First-principles data

## MgC2 (space group P42/mnm), Nb substituting for Mg, 1 in 16
GGA-PBEsol results
calculated widest gap near the Fermi level: 1.322 eV
calculated gap between filled and empty levels: 0.188 eV

## MgSc5 (space group P-6m2), Mn substituting for Sc (site 1 of 3), 1 in 20
r²SCAN results
substitution energy: -0.4 eV